Simulation summary

According to PBE0-D3(BJ) on r2SCAN+rVV10 geometries, one CH4 molecule in hydrogenated amorphous silicon carbide (a-SiC:H, 42 at.% H, Si$_{40}$C$_{44}$H$_{60}$ cell) (guest in the most stable position of one cell, its centre 1.65 Å from the nearest atom of the empty glass, nearest guest–host pair H–H at 1.92 Å) (remark: not checked against measurements; the glass is a bond-switching model) has an energy of solution from the gas phase (negative if energetically favourable) of 0.28 eV.